DFT results

compound, symmetry, case, method, remark, initial-state ΔBE(Hf 4f) vs. defect-free crystal (single atom at r = 3.8 Å from defect center) [eV], initial-state ΔBE(Hf 4f) vs. defect-free crystal (single atom at r = 4.8 Å from defect center) [eV]
monoclinic HfO₂, "P2₁/c, No. 14", "Sn_Hf-Si_Hf associate, in the q = -2 charge state", DFT-r2SCAN, "such values missed their lab check, which had only other elements", -0.73, -0.74